With r²SCAN+U, we obtain for NaMn₂CrCl₈ (P2/m) an effective mass of holes in the b direction of 0.96 mₑ and a hole effective mass at 7° from [10−1] of 8.1 mₑ. Calculations on Rb₃WH₇ (Fmm2) with r²SCAN shifted to the HSE06 gap yield a n_∞ of 1.76, an electronic part of the relative permittivity (ε_el) of 3.09, a refractive index at a wavelength of 589 nm of 1.81, a birefringence Δn at long wavelengths of 0.010, a birefringence at 589 nm of 0.017 and an optical absorption edge at 1 μm⁻¹ (direct transitions only) of 2.91 eV.